According to DFT-PBE, Y2Pd2Pb [P4/mbm] has an enthalpy of formation of -0.84 eV/atom.
At the r2SCAN+U level, CaMnF5 [C2/c] shows an enthalpy of formation of -3.41 eV/atom.
At the r2SCANh level, LiSrP7 [P213] shows a theoretical E_gap of 3.29 eV.
According to DFT-PBE, LiAlB4 [P6/mmm] has a G-modulus of 107 GPa and a Young's modulus of 252 GPa.